Computed values

Cd3Be2Se4Te (Imm2) | r2SCAN+D3(BJ)-ATM+SOC | formation energy -0.68 eV/atom
SnMo2Se4Te2 (P3m1) | LDA (remark: doubtful: it includes the strain energy of another functional's geometry) | formation energy -0.27 eV/atom